crystal & system & functional & remark & lowest unoccupied state in the upper half of the slab, referenced to the vacuum level [eV] \\
\hline
AlN(0001) (initially 0.75 ML NH2 + 0.25 ML NH3 filling the Al top sites) with 9.0 Br atoms per nm² in place of NH2 & 1.00 nm² cell & r²SCAN+rVV10 & a rebuilt layer, which a real surface needn't reach; the polar slab has an unscreened field & -3.81 \\